Computed values

We ran harmonic transition-state theory on optB88-vdW//rev-vdW-DF2 on adsorbed TaCl5 + adsorbed H → adsorbed TaCl4 + adsorbed HCl on Si-terminated TaSi2(10-12) (remark: the same calculation in rev-vdW-DF2 missed its lab check on barriers) and found that its log10 of the forward reaction rate per site in s⁻¹ at unit coverages and 200 °C is -2.4, its log10 of the forward reaction rate per site in s⁻¹ at unit coverages and 300 °C is 0.4, its log10 of the forward reaction rate per site in s⁻¹ at unit coverages and 400 °C is 2.4 and its log10 of the site-normalized backward rate constant in s⁻¹ at unit coverages, 300 °C is 7.1.
When CHNH(a) → CNH(a) + H(a) on the Si-terminated (112) face of the tetragonal polymorph of MoSi2 is calculated with harmonic transition-state theory on RPBE//rev-vdW-DF2, the log10 of the forward rate coefficient in s⁻¹ at 200 °C is 2.7, the log10 of the forward rate coefficient in s⁻¹ at 300 °C is 4.5, the log10 of the forward rate coefficient in s⁻¹ at 400 °C is 5.8 and the log10 of the site-normalized backward rate constant in s⁻¹ at unit coverages, 300 °C is 3.9.
When CHCHCO* + O* -> CCHCO* + OH* on Rh (111) is calculated with harmonic transition-state theory on RPBE//rev-vdW-DF2, the log10 of the forward reaction rate per site in s⁻¹ at unit coverages and 200 °C is -0.3, the log10 of the forward reaction rate per site in s⁻¹ at unit coverages and 300 °C is 2.1, the log10 of the forward reaction rate per site in s⁻¹ at unit coverages and 400 °C is 3.7 and the log10 of the site-normalized backward rate constant in s⁻¹ at unit coverages, 300 °C is 4.4.
When the elementary step cyclo[C(C(C)(CH2))CH(O)CHC(C)CHCH]* + O* -> cyclo[C(C(C)(CH2))CH(O)CC(C)CHCH]* + OH* on the Ru(0001) surface is calculated with harmonic transition-state theory on r2SCAN+rVV10//rev-vdW-DF2 (remark: the same calculation in rev-vdW-DF2 missed its lab check on barriers), the log10 of the forward reaction rate per site in s⁻¹ at unit coverages and 200 °C is -10.3, the log10 of the forward reaction rate per site in s⁻¹ at unit coverages and 300 °C is -6.1, the log10 of the forward reaction rate per site in s⁻¹ at unit coverages and 400 °C is -3.1 and the log10 of the site-normalized backward rate constant in s⁻¹ at unit coverages, 300 °C is 7.4.
We ran harmonic transition-state theory on rev-vdW-DF2 on the reaction Ir(acac)(CO)2* → Ir(CH3C(O)CC(CH3)O)(CO)2* + H* on Ir(111) precovered with 7.4 Si per nm² (1.61 nm² cell, acac: acetylacetonate) (remark: this method missed its lab check on clean surfaces' barriers; may be too fast, as any rise to the separated fragments isn't counted) and found that its log10 of the forward rate coefficient in s⁻¹ at 200 °C is 1.8, its log10 of the forward rate coefficient in s⁻¹ at 300 °C is 4.0, its log10 of the forward rate coefficient in s⁻¹ at 400 °C is 5.5 and its log10 of the reaction probability per incident gas molecule at 300 °C is 0.0.
When C2H5* → CH3* + CH2* on Si-terminated RhSi(011) (MnP-type, b < a < c) is calculated with harmonic transition-state theory on optB88-vdW//rev-vdW-DF2 (remark: the same calculation in rev-vdW-DF2 missed its lab check on barriers), the log10 of the forward rate coefficient in s⁻¹ at 200 °C is -10.9, the log10 of the forward rate coefficient in s⁻¹ at 300 °C is -6.7, the log10 of the forward rate coefficient in s⁻¹ at 400 °C is -3.8 and the log10 of the site-normalized backward rate constant in s⁻¹ at unit coverages, 300 °C is -4.7.
We ran harmonic transition-state theory on RPBE//rev-vdW-DF2 on the reaction SiCl2I* → SiCl2* + I* on Si-terminated NiSi2(111) and found that its log10 of the forward rate coefficient in s⁻¹ at 200 °C is 3.7, its log10 of the forward rate coefficient in s⁻¹ at 300 °C is 5.3, its log10 of the forward rate coefficient in s⁻¹ at 400 °C is 6.4 and its log10 of the site-normalized backward rate constant in s⁻¹ at unit coverages, 300 °C is 4.2.
When the surface reaction Co(CO)(NO)_ads → Co(CO)_ads + NO_ads on CoSi2(111), Si termination is calculated with harmonic transition-state theory on optB88-vdW//rev-vdW-DF2 (remark: the same calculation in rev-vdW-DF2 missed its lab check on barriers; the saddle has no imaginary mode on a rigid slab), the log10 of the forward rate coefficient in s⁻¹ at 200 °C is 7.1, the log10 of the forward rate coefficient in s⁻¹ at 300 °C is 8.2, the log10 of the forward rate coefficient in s⁻¹ at 400 °C is 9.0 and the log10 of the site-normalized backward rate constant in s⁻¹ at unit coverages, 300 °C is 7.1.
We ran harmonic transition-state theory on optB88-vdW//rev-vdW-DF2 on SiCl2* → SiCl* + Cl* on Mo(110) precovered with 14.3 Si/nm² (1.12 nm² cell) (remark: the same calculation in rev-vdW-DF2 missed its lab check on clean surfaces' barriers; the surface itself rearranges; the layer rearranges into a higher form than its reference, and a lower one may exist) and found that its log10 of the forward rate coefficient in s⁻¹ at 200 °C is 4.7, its log10 of the forward rate coefficient in s⁻¹ at 300 °C is 6.1 and its log10 of the forward rate coefficient in s⁻¹ at 400 °C is 7.1.
We ran harmonic transition-state theory on r2SCAN+rVV10//rev-vdW-DF2 on the surface dissociation step AlH2I* + * → AlHI* + H* on Al/Co-terminated CoAl(110) (remark: the same calculation in rev-vdW-DF2 missed its lab check on barriers; the slab's lower magnetic state isn't used) and found that its log10 of the forward rate coefficient in s⁻¹ at 200 °C is 13.0, its log10 of the forward rate coefficient in s⁻¹ at 300 °C is 13.0, its log10 of the forward rate coefficient in s⁻¹ at 400 °C is 13.0, its log10 of the site-normalized backward rate constant in s⁻¹ at unit coverages, 300 °C is 11.6 and its log10 of the reaction probability per incident gas molecule at 300 °C is 0.0.
When acac ligand loss from AlH(acac)* to give AlH* and acac* on NiAl(110) with Al/Ni termination (acac: acetylacetonate) is calculated with harmonic transition-state theory on rev-vdW-DF2 (remark: this method missed its lab check on barriers), the log10 of the forward rate coefficient in s⁻¹ at 200 °C is -1.3, the log10 of the forward rate coefficient in s⁻¹ at 300 °C is 1.3, the log10 of the forward rate coefficient in s⁻¹ at 400 °C is 3.1 and the log10 of the site-normalized backward rate constant in s⁻¹ at unit coverages, 300 °C is 10.3.
We ran harmonic transition-state theory on r2SCAN+rVV10//rev-vdW-DF2 on loss of one H atom from adsorbed CH3NCH2 to the surface, forming CH3NCH* and H*, on Al-terminated CuAl2(001) (θ phase) (remark: the same calculation in rev-vdW-DF2 missed its lab check on barriers) and found that its log10 of the forward rate coefficient in s⁻¹ at 200 °C is 0.8, its log10 of the forward rate coefficient in s⁻¹ at 300 °C is 3.1, its log10 of the forward rate coefficient in s⁻¹ at 400 °C is 4.7, its log10 of the site-normalized backward rate constant in s⁻¹ at unit coverages, 300 °C is 9.2 and its log10 of the reaction probability per incident gas molecule at 300 °C is 0.0.
When the reaction CO* → C* + O* on Si-terminated C54-TiSi2(111) precovered with 13.2 Si per nm² (1.36 nm² cell) is calculated with harmonic transition-state theory on RPBE//rev-vdW-DF2 (remark: the surface itself rearranges; the search may have missed a lower arrangement of the layer), the log10 of the forward rate coefficient in s⁻¹ at 200 °C is 9.5, the log10 of the forward rate coefficient in s⁻¹ at 300 °C is 10.2, the log10 of the forward rate coefficient in s⁻¹ at 400 °C is 10.6, the log10 of the site-normalized backward rate constant in s⁻¹ at unit coverages, 300 °C is -1.5 and the log10 of the reaction probability per incident gas molecule at 300 °C is -7.0.
We ran harmonic transition-state theory on r2SCAN+rVV10//rev-vdW-DF2 on the decomposition of surface-bound CH3CH(CH)NC(CH3)O to surface-bound CH3CH(C)NC(CH3)O and hydrogen adatom on Co(0001) (remark: the same calculation in rev-vdW-DF2 missed its lab check on barriers) and found that its log10 of the forward rate coefficient in s⁻¹ at 200 °C is 7.4, its log10 of the forward rate coefficient in s⁻¹ at 300 °C is 8.5, its log10 of the forward rate coefficient in s⁻¹ at 400 °C is 9.2 and its log10 of the site-normalized backward rate constant in s⁻¹ at unit coverages, 300 °C is 8.4.
When the reaction C2H5* → CH3* + CH2* on Al-terminated γ-TiAl(110) is calculated with harmonic transition-state theory on RPBE//rev-vdW-DF2, the log10 of the forward rate coefficient in s⁻¹ at 200 °C is -2.6, the log10 of the forward rate coefficient in s⁻¹ at 300 °C is 0.1 and the log10 of the forward rate coefficient in s⁻¹ at 400 °C is 1.9.
We ran harmonic transition-state theory on r2SCAN+rVV10//rev-vdW-DF2 on the decomposition of surface-bound NHNH to surface-bound NHN and hydrogen adatom on Cu(111) (remark: the same calculation in rev-vdW-DF2 missed its lab check on barriers) and found that its log10 of the forward rate coefficient in s⁻¹ at 200 °C is 1.5, its log10 of the forward rate coefficient in s⁻¹ at 300 °C is 3.6, its log10 of the forward rate coefficient in s⁻¹ at 400 °C is 5.0, its log10 of the site-normalized backward rate constant in s⁻¹ at unit coverages, 300 °C is 5.4 and its log10 of the reaction probability per incident gas molecule at 300 °C is -1.9.